Calculated properties

Within r²SCAN, CaRuIrC2 in I-4m2 is found to have a calculated band gap of 0.00 eV.